Computed values

Formula	Symmetry	Case	Theory	Remark	Result	observed
MgThGe3O9	R-3	-	r2SCAN meta-GGA	-	shear modulus 88 GPa; E 229 GPa	-
Ru2Pt	R-3m	-	r2SCAN meta-GGA	-	crystallographic density D_x 15.59 g/cm3; energy relative to the most stable decomposition products 26 meV/atom; E_coh per atom 6.09 eV/atom; DOS at E_F 1.15 per eV per atom	-
Nb3In	Pm-3n	(210) surface	r2SCAN meta-GGA	-	WF 4.10 eV	-
(001) Mn2FeAl4Si2 surface	I4/mmm	non-spin-polarized	r2SCAN meta-GGA	may be polar	surface energy σ 1.73 J m-2	-
Y13Ir3O24	R-3	-	the study of doping limits (r²SCAN, against HSE06's band edges)	-	n-type pinning energy below the CBM 2.93 eV	-
(2-1-11) VIr2Pt6 surface	P-31m	-	r2SCAN meta-GGA	-	surface energy σ 1.79 J m-2	-
Ba8Ta16PoO24(PO3)(PO4)15	P1	-	HSE06 hybrid DFT	-	calculated energy band gap 2.54 eV	-
CsLaTe2	Cmcm	-	r²SCAN+rVV10	-	E_form -1.72 eV/atom	-
(010) CuHgBeAlTe4 surface	Pc	-	r²SCAN+rVV10	-	IP 5.10 eV	-
neodymium scandate (NdScO3)	Pnma	-	r2SCAN meta-GGA	-	crystallographic density D_x 6.07 g/cm3; energy relative to the most stable decomposition products -47 meV/atom	density 6.122 g/cm³ (perovskite, from unit-cell volume)
monoclinic copper germanium sulfide	-	-	r2SCAN meta-GGA	-	mean atomic volume 18.3 Å3/atom	-
Nb4O7	P-1	-	HSE06 hybrid DFT	-	calculated energy band gap 0.23 eV	-
CsNO3	Pnma	(111) surface	r²SCAN+rVV10	-	surface energy σ 0.26 J m-2	-
Fe2CoAu	P4/nmm	-	r2SCAN meta-GGA	-	E_form -0.05 eV/atom	-
Mn3VON3	R3m	-	r2SCAN meta-GGA	-	bulk modulus B_0 137 GPa	-
YZr3N4	P63/mmc	-	r2SCAN meta-GGA	-	crystallographic density D_x 6.90 g/cm3; energy relative to the most stable decomposition products 15 meV/atom; E_coh per atom 6.99 eV/atom; DOS at E_F 0.27 per eV per atom	-
Mg2VO4	I41/amd	-	r²SCAN+U	-	shear modulus 54 GPa; E 146 GPa	-
Ba15LaAcSn15O48	R3m	-	B3LYP	-	calculated energy band gap 2.74 eV	-
BaGd2O4	Pnma	interstitial He	r2SCAN meta-GGA	-	E_bind (single He interstitial) -1.19 eV; V(host + one He atom) − V(host) 3.7 Å3; net spin moment change of the simulation cell after inserting one helium atom 0.00 μ_B	-
Rb3Rh2I9	P63/mmc	-	vdW-DF-cx	-	total magnetic moment per atom 0.00 μB/atom	-
Fe2NiSi	F-43m	-	r2SCAN meta-GGA	-	bulk modulus B_0 211 GPa	-
Ni5GeB2	I4/mcm	-	r2SCAN meta-GGA	-	bulk modulus B_0 201 GPa	-
Cs2CaHgF6	R3	-	r2SCAN meta-GGA	-	calculated energy band gap 3.93 eV	-
HfFeAl	Cmcm	-	r2SCAN meta-GGA	-	shear modulus 91 GPa; E 221 GPa	-
CuAlI4	I-4	-	r²SCAN+rVV10	-	mean atomic volume 35.3 Å3/atom	-
(20-21) W26C27 surface	P-6m2	-	r2SCAN meta-GGA	-	surface energy σ 3.55 J m-2	-
Tl8Ge5O14	R-3c	H_i center	r²SCAN, against HSE06's band edges	-	depth of the donor charge transition level from the CBM 0.74 eV; acceptor ionisation energy (E_A − E_V) 2.27 eV; deepest defect level measured from the nearest band edge 0.74 eV; ΔE_form(H_i, q = +1, E_F = E_VBM) for a H2 gas reservoir -0.71 eV	-
LaBi2O4Cl	P4/mmm	-	r2SCAN meta-GGA	-	total magnetic moment per atom 0.00 μB/atom	-
ScHfFe3Al	P63mc	-	r2SCAN meta-GGA	-	largest atom-resolved magnetic moment 2.36 μ_B; magnetisation μ_0M 0.00 T; absolute DOS spin polarization at E_F 0.00 %; energy gain of the FM state over the most stable alternative spin configuration -30 meV per magnetic atom	-
MnNi2Pt3	P-3m1	-	r2SCAN meta-GGA	the magnetic order is undecided	largest atom-resolved magnetic moment 3.99 μ_B; magnetisation μ_0M 0.00 T; absolute DOS spin polarization at E_F 0.00 %; energy gain of the FM state over the most stable alternative spin configuration -2 meV per magnetic atom	-
LiZn2InSeS3	P2/m	-	r²SCAN+rVV10	-	E_form -0.93 eV/atom	-
AgMg23W7ReO48	P1	-	r²SCANh	-	calculated energy band gap 2.47 eV	-